Calculated properties

compound	space group	system	method	remark	result
ordered Mg0.5Zn0.5O	#26	Li_Mg, chemically ordered alloy	DD-RSH-CAM	-	d_NN(Li–O) at q = +1 1.87 Å; off-center distance of the Li dopant, charge state +1 0.30 Å; d_NN(Li–O) at q = 0 1.90 Å; off-center distance of the Li dopant, charge state 0 0.38 Å; d_NN(Li–O) at q = -1 1.99 Å; off-center distance of the Li dopant, charge state -1 0.02 Å
ordered Hf0.5Zr0.5O2	#4	Li_i, chemically ordered alloy	HSE	this charge state isn't settled	d_NN(Li–O) at q = -1 1.81 Å
quartz-type GeO2	-	Li_Ge	HSE	-	d_NN(Li–O) at q = +3 1.99 Å; off-center distance of the Li dopant, charge state +3 2.45 Å; d_NN(Li–O) at q = +2 1.89 Å; off-center distance of the Li dopant, charge state +2 2.19 Å; d_NN(Li–O) at q = +1 1.87 Å; off-center distance of the Li dopant, charge state +1 1.96 Å
PbZrO3	Pbam	interstitial Li	DD-RSH-CAM	-	d_NN(Li–O) at q = +1 1.97 Å